DFT results

Q: What does r²SCAN give for C replacing Si at the C-core 90-degree Shockley partial dislocation in the basal plane of SiC (P63mc, #186) (4H polytype, Burgers vector 1/3⟨1-100⟩, line along ⟨11-20⟩, glide plane (0001), core structure: glide set, with the double-period reconstruction, one defect per 12.3 Å of line)?
A: The distance from C to its nearest atom (in the bulk, charge 0) is 1.67 Å, the Löwdin charge of C (in the bulk, charge 0) is 0.11 e and the relaxation volume (in the bulk, charge 0) is -9.8 Å³.